crystal & system & method & remark & most stable charge state over the full E$_{F}$ range of the a-InGaZnO$_{4}$ bandgap [e] \\
\hline
La-on-Al substitutional defect near the amorphous Al$_{2}$O$_{3}$/amorphous InGaZnO$_{4}$ heterointerface & 1.1 Å into the amorphous Al2O3 from interface 1 & HSE & one site in one model; shallow levels aren't counted; includes a wider rearrangement of the stack & 0.00 \\